DFT results

DFT (r2SCAN) predicts that Sr3CaCu2O6 (Cm) has an ω_max of 593 cm-1, a frequency of the highest longitudinal optical (LO) mode at the Γ point of 593 cm-1, a centroid of the phonon DOS of 272 cm-1, a Debye temperature from the mean phonon frequency of 522 K, a widest gap in the phonon density of states of 0 cm-1 and an E_ZPE of 50.6 meV per atom. r²SCAN+U and HSE06 predicts that SrNi(SO4)2 (#148) has a highest polar longitudinal optical phonon frequency of 1211 cm-1. DFT (r2SCAN) predicts that Pd3TlH (#221) has a lattice vibrational free energy at 50 K of 31 meV per atom, a lattice vibrational free energy at 100 K of 26 meV per atom, a lattice vibrational free energy at 200 K of 4 meV per atom, a lattice vibrational free energy at 298 K of -28 meV per atom, a lattice vibrational free energy at 600 K of -170 meV per atom and a lattice vibrational free energy at 1000 K of -417 meV per atom. DFT (r2SCAN) gives Rb2Gd4Cu4S9 (#12) (absolute temperature 300 K) a lattice contribution to the thermal conductivity parallel to a of 0.89 W/(m K), a κ_L along b of 1.4 W/(m K) and a κ_L along c of 0.84 W/(m K). HSE06 + SOC gives p-type transport in Sr2CaP4 (#43) a Seebeck coefficient at 300 K and a carrier concentration of 1e+18 cm⁻³ of 664 μV K⁻¹, a Seebeck coefficient at 300 K and a carrier concentration of 1e+19 cm⁻³ of 466 μV K⁻¹, a Seebeck coefficient at 300 K and a carrier concentration of 1e+20 cm⁻³ of 270 μV K⁻¹ and a Seebeck coefficient at 300 K and a carrier concentration of 1e+21 cm⁻³ of 85 μV K⁻¹. hybrid DFT (HSE06) gives BaTiSiO5 (#15) an ε_∞ of 3.99, a n of 2.00, an optical birefringence of 0.211, a normal-incidence reflectance below the band gap of 0.111 and an electronic dipole polarizability of 12.4 Å³ per formula unit. r²SCAN+rVV10 gives Ba5In4Te4S7 (#44) an isochoric specific heat capacity (298 K) of 0.253 J/g·K. DFT (r2SCAN) predicts that Mg3PN (P4/mbm) has an ε_∞ of 7.74, an ionic part of the relative permittivity of 23.7, a n of 2.78, an optical birefringence of 0.016, a normal-incidence reflectance below the band gap of 0.222 and an electronic dipole polarizability of 11.9 Å³ per formula unit. r²SCAN + SOC gives p-type transport in BaIr2B2 (#139) (remark: The undoped crystal's own electrons and holes change the coefficient by 10 μV/K or more up to 10²¹ per cm³ at 300 K, up to 10²¹ at 600 K and up to 10²¹ at 900 K, and the second set's often at heavier doping and lower temperature too. Those values hang on the overlap, and on giving electrons and holes the same relaxation time. r2SCAN can close a real gap. HSE06 gives these bands no gap) a Seebeck coefficient at 300 K and a carrier concentration of 1e+18 cm⁻³ of 5 μV K⁻¹, a Seebeck coefficient at 300 K and a carrier concentration of 1e+19 cm⁻³ of 5 μV K⁻¹, a Seebeck coefficient at 300 K and a carrier concentration of 1e+20 cm⁻³ of 5 μV K⁻¹ and a Seebeck coefficient at 300 K and a carrier concentration of 1e+21 cm⁻³ of 4 μV K⁻¹. DFT (r2SCAN) gives PbBiO(PO4) (#2) (absolute temperature 300 K) an intragranular κ_lat along the a axis (grain size 100 nm) of 1.0 W/(m K), a κ_L ∥ b (within one 100 nm grain) of 1.1 W/(m K) and a lattice thermal conductivity κ_L of an individual 100 nm crystallite along the c axis of 1.3 W/(m K). DFT (r2SCAN) predicts that MnSc2ZrS6 (#146) (absolute temperature 300 K) has a median mean free path of heat-carrying phonons of 29 nm, a median phonon group velocity (heat-carrying modes) of 2.8 km/s and a median lifetime of heat-carrying phonons of 8.2 ps. r²SCAN+U gives NiO (#225) a per-axis rms displacement of Ni atoms from equilibrium at 298 K of 0.059 Å and a per-axis rms displacement of O atoms from equilibrium at 298 K of 0.068 Å.